Computed values

compound, symmetry, case, theory, remark, result
NiCl2(10-14), -, "reaction Ni(CF3COO)2* → Ni vacancy + Ni(CF3COO)2(g) at a top Ni atom (originally bonded to 5 Cl), 1.44 nm² cell", RPBE//r2SCAN+rVV10, not checked against measurements; another spin state is close in energy, energy cost of releasing the etch product from the surface into the gas phase 0.67 eV
Mo_i in amorphous Nb2O5, -, "charge state +3, EF at midgap, averaged over the lowest-energy site of each cell", r2SCAN meta-GGA, not checked against measurements; a learned potential made the glass, formation energy with μ_Mo = E(bulk Mo) -2.65 eV; solution energy referenced to the isolated Mo atom -8.27 eV
Ni_6 cluster adsorbed on Cu(100), -, "lowest-energy structure found, unreacted with the surface", r2SCAN+rVV10, this method missed its lab check, per-atom dissociation energy of the supported cluster into isolated adatoms 0.66 eV; ΔE for detaching one adatom to infinite separation on the surface 1.02 eV; excess energy per atom relative to the bulk metal 0.76 eV; binding energy per atom relative to free atoms (positive = bound) 4.08 eV; fragmentation energy into adsorbed clusters of 3 and 3 atoms 1.43 eV
amorphous In-Ga-Zn oxide (In:Ga:Zn = 2:1:1), -, "O atom (bonded to 2 In and 1 Ga at 1.91 to 2.14 Å), defect-free, quenched sample 3", r2SCAN meta-GGA, such values missed their lab check; a learned potential made the glass, nuclear quadrupole coupling constant C_Q of ¹⁷O 6.23 MHz; electric field gradient asymmetry parameter 0.68
a-InGaZnO4 model prepared by cooling at 270 K/ps, -, "O atom (bonded to 1 In, 2 Ga and 1 Zn; 3.56 Å from the defect) at an O vacancy holding two H (charge +2; as one H on metal and a hydroxyl; the missing O was bonded to 1 In, 1 Ga and 2 Zn; nearest metals Ga at 1.8 Å, In at 2.1 Å, Zn at 2.4 Å, Zn at 2.5 Å and In at 3.5 Å)", HSE06 on r2SCAN geometries, such values missed their lab check; a learned potential made the glass, nuclear quadrupole coupling constant C_Q of ¹⁷O 4.78 MHz
gaseous Mo(thd)3, -, "thd: 2,2,6,6-tetramethyl-3,5-heptanedionato", PBE0-D3(BJ), -, d_Mo-O (central atom-ligand bond) 2.058 Å; IAO partial charge of the central Mo atom 1.43 e; Q_Bader of the central Mo 2.12 e
gas-phase dissociation AsH2(OiPr) → AsH(OiPr) + H, -, -, CCSD(T)//ωB97X-D3(BJ), not checked against measurements, BDE(0 K) 2.94 eV
bare (0001) surface of α-Al2O3, -, "ordered monolayer of the thiol C10H5F17S (R-SH → RS* + H*, R = 1H,1H,2H,2H-perfluorodecyl, H* on a surface anion), 1-molecule cell, 2.56 molecules/nm²", BEEF-vdW on rev-vdW-DF2 geometries, not checked against measurements, energy change per molecule on reaction of the gas with the uncoated surface (negative if energy is released) -2.03 eV
free-standing rutile (P42/mnm) TiO2(100) slab with 6 cation layers, -, "2×2 cell, with 1 × (O replaced by 2 F) on each face per 54 Å² cell", one-shot HSE06 on r2SCAN+rVV10 orbitals and geometries, not checked against measurements; the k-mesh can miss a band edge, ionization energy of the surface with the higher vacuum level 8.84 eV; ionisation energy on the lower-vacuum-level side 8.81 eV
amorphous HfO2 with 6.7 OH/nm², -, "reaction HfCl4 → HfCl3* + Cl* at a full inhibitor layer of trimethoxy(propyl)silane (bound by Si(nPr)(OMe)3 + H* → SiC5H13O2* + CH4O; 2.5 per nm²), less one molecule per cell,, lateral cell area: 1.19 nm²", optB88-vdW//r2SCAN+rVV10, not checked against measurements; one patch of a glass that a learned potential made, energy change of reaction from isolated reactants to adsorbed products -1.37 eV
intralayer N interstitial in free-standing monolayer WSi2N4, -, -, dielectric-dependent range-separated hybrid r2SCAN, the same atoms are lower as another defect; an unsure charge correction; such values missed their lab check, ε(1−/2−) − Ev 3.40 eV; Ec − ε(1−/2−) -0.14 eV; vacuum-aligned ε(-1/-2) -2.39 eV
H-terminated Si(100)-(2×1) (one H per dimer atom), -, "B atom (in BCl2; bonded to 2 Cl, and to Si of the surface) of the adsorbed product of the step Si-H* + BCl3 → Si-BCl2* + HCl, adsorption density 0.85 nm⁻²", r2SCAN ΔSCF on r2SCAN+rVV10 geometries, "not checked against measurements; the product may have lower forms; less sure, as electrons probably drifted into a level that the hole pulls down", B 1s core-level shift with respect to B bound to 3 Cl atoms in gaseous BCl3 -4.15 eV; screening contribution to the B 1s binding energy shift with respect to B bound to 3 Cl atoms in gaseous BCl3 -2.78 eV
one added water molecule (whole or as two hydroxyls) in amorphous Ga-Zn oxide (Ga:Zn = 1:5), -, "mean over sites beside voids, Fermi level at the conduction band minimum, against water vapour", HSE06 hybrid DFT, "a learned potential made the glass; not checked against measurements, and a related check on crystals missed; without dispersion", "formation energy (charge 0, as two hydroxyls) -1.30 eV; formation energy (charge 0, as a whole molecule) -0.56 eV"
gas-phase dissociative ionization e⁻ + InH2(hmds) → InH2 + hmds⁺ (rearranged) + 2 e⁻, -, hmds: bis(trimethylsilyl)amido, r2SCAN-D4//ωB97X-D3(BJ), not checked against measurements, thermodynamic threshold (T = 0 K) 9.03 eV
HfZrO4, P21, "Cr on Hf's site, an ordered alloy, in the growth that favours it most, with chemical potentials relative to the elements of -4.49 eV for Cr and -9.21 eV for Hf", r2SCAN with HSE06 band edges, not checked against measurements, "formation energy (charge +2, Fermi level at VBM) -0.99 eV; formation energy (charge +1, Fermi level at VBM) -0.10 eV; formation energy (charge 0, Fermi level at VBM) 1.36 eV; formation energy (charge -1, Fermi level at VBM) 3.38 eV; formation energy (charge -2, Fermi level at VBM) 7.82 eV; defect formation enthalpy with the Fermi energy at midgap 0.52 eV"
Se(NH2)2(g) dissociating to Se(NH2)(g) and NH2(g), -, -, B2GP-PLYP-D3(BJ)//ωB97X-D3(BJ), not checked against measurements, BDE(0 K) 2.24 eV
otherwise H-terminated 4H-SiC(0001) with bilayer steps, -, "reaction SiF4(g) → SiF3* + F* (dissociative adsorption; SiF3 goes to the C atom and F to the Si atom) at an atom of a step's edge and a top atom bonded to it (bare C and bare Si), 2.62 nm² slab cell", HSE06-D3(BJ)//r2SCAN+rVV10, not checked against measurements, "energy of adsorption before reaction, with negative values for bound states -0.38 eV; reaction energy ΔE, separated reactants → product -2.71 eV"
bare Ru(0001) substrate, -, "ordered monolayer of the thiol C6H6S (R-SH → RS* + ½ H2, R = phenyl), 1-molecule cell, 3.17 molecules/nm²", rev-vdW-DF2, this kind of calculation missed its lab check; such tilts were far too large, angle between the chain axis and the surface normal 64 degrees
gas-phase dissociative electron attachment e⁻ + TiF4(OMe2) → TiF3(OMe2)⁻ (as loosely held pieces) + F, -, -, PBE0-D3(BJ)//ωB97X-D3(BJ), not checked against measurements; a ground state's spin is unsure, thermodynamic threshold (T = 0 K) 5.04 eV
reaction of Al(CH3)2Cl with Si2H6 to form Al(SiH3)(CH3)Cl and SiH3CH3 in the gas phase, -, -, ωB97M-V//ωB97X-D3(BJ), not checked against measurements, ΔrH(298 K) 5.9 kJ/mol; Gibbs free energy of the products relative to the reactants at 100 °C and 1 bar 3.8 kJ/mol; Gibbs free energy of the products relative to the reactants at 200 °C and 1 bar 3.5 kJ/mol; Gibbs free energy of the products relative to the reactants at 300 °C and 1 bar 3.2 kJ/mol; Gibbs free energy of the products relative to the reactants at 400 °C and 1 bar 3.0 kJ/mol
B at the coincidence interface of Mo(110) with O-terminated α-quartz SiO2(0001), -, "one solute atom per 1.19 nm², matched at 17:6 surface cells, rotated by 4.7°, SiO2 strained by -0.9% and -4.3%", r2SCAN meta-GGA, "this method missed its lab check; an idealized interface, with no sites tried inside the SiO2; the partner has distorted; the conductor would break within itself first; the fracture surfaces are metastable; the bare oxygen-rich face may have a lower form", "free-surface minus interface segregation energy per solute atom (Rice-Wang, negative = embrittling), with the solute on the Mo fracture surface -0.78 eV; change in work of separation per area for cleavage that leaves the solute on molybdenum -0.10 J m⁻²"
YF3(010) facet, -, "reaction Y* + F* + Ga(NMe2)3(g) → Y(NMe2)* + GaF(NMe2)2(g) at a top Y atom (originally bonded to 8 F), lateral cell area of 1.66 nm²", ωB97M-V//r2SCAN+rVV10, not checked against measurements, ligand uptake energy (negative = exothermic) 0.73 eV
Ca-substituted polar orthorhombic Hf0.5Zr0.5O2 with Ca on 3.12% of cation sites and 1.56% of the O sites vacant to compensate it, -, "single-domain (001) epitaxial film at +1% in-plane biaxial strain, single Zr16Hf15CaO63 SQS, 1 ∥ long axis, 3 ∥ polarization defined relative to the fluorite phase", r2SCAN+rVV10, -, clamped-ion piezoelectric stress constant e33 0.58 C/m2; ion-relaxation contribution to e33 -2.25 C/m2; clamped-ion C33 420 GPa
CuAl2, I4/mcm, Cu vacancy, PBEsol + dilute-defect thermodynamics, not checked against measurements, "E_f,eff (low T, stoichiometric composition) 0.89 eV"